At the HSE06 level, a Si dangling orbital (•Si≡Ge2O) in the near-interface region of HfO2/SiO2 on (001)-oriented Si0.75Ge0.25 strained to the Si lattice (0.4 Å into the Si0.75Ge0.25 from interface 4, the lower (001) face of Si0.75Ge0.25 against SiO2, total charge 0, reaction: Si-H + H2S → Si-SH + H2) (remark: one path at one site in one model; more than one step, with one saddle converged; not checked against measurements) shows an energy barrier from the initial state to the transition state of 1.62 eV.
At the r2SCAN level, a regular Si-O bond near the interface of orthorhombic Hf0.5Zr0.5O2(100) on amorphous SiO2 (0.1 Å into the amorphous SiO2 from interface 2, total charge 0, reaction: among the atoms of Si-O + H2, a step that breaks Si-O and H-H and forms Zr-O, Si-H and O-H) (remark: one path at one site in one model; a more direct path may be much lower; not checked against measurements) shows an energy barrier from the initial state to the transition state of 2.64 eV and an activation energy for the reverse reaction, E_a,r of 0.76 eV.